First-principles data

According to HSE06, the random-alloy phase of HgTe1−xSx (x = 0.886) [F-43m, #216] has a calculated E_gap of 0.27 eV. According to HSE06, the random-alloy phase of BN1−xAsx (x = 0.036) [P6_3/mmc, #194] (remark: The cell didn't keep the structure that is given, since its atoms moved up to 1.1 Å from their sites and the atoms of one kind of site moved 0.17 Å together, so its values are those of a distorted form) has a calculated E_gap of 4.65 eV. At the r2SCAN level, BaTa4O6 [P4/mmm, #123] shows a calculated E_gap of 0.00 eV. At the HSE06 level, the random-alloy phase of (LuxSc1−x)2Si2O7 (x = 0.35) [C2/m, #12] shows a calculated E_gap of 6.47 eV. According to HSE06, the random-alloy phase of In2Si0.7Ge1.3O7 [C2/m, #12] has a calculated E_gap of 4.12 eV. At the r2SCAN+rVV10 level, AgHg2InSe4 [I-42m, #121] shows a calculated E_gap of 0.00 eV. According to HSE06, the random-alloy phase of (AlxSc1−x)2O3 (x = 0.875) [R-3c, #167] has a calculated E_gap of 6.87 eV. At the HSE06 level, the random-alloy phase of (VxNb1−x)2O5 (x = 0.375) [C2/c, #15] shows a calculated E_gap of 3.19 eV. At the r2SCAN level, UCo2P2 [P4/nmm, #129] shows a calculated E_gap of 0.00 eV. At the HSE06 level, the random-alloy phase of CaIrxPt1−xO3 (x = 0.25) [Cmcm, #63] shows a calculated E_gap of 1.95 eV.